Calculated properties

At the r²SCAN+rVV10 level, HfTiMnNiSi2 in P21/m shows a ρ of 7.75 g/cc, a formation energy ΔEcp relative to the most competing phases of 12 meV/atom, a cohesion energy of 5.73 eV/atom and a density of states at the Fermi level of 0.39 per eV per atom.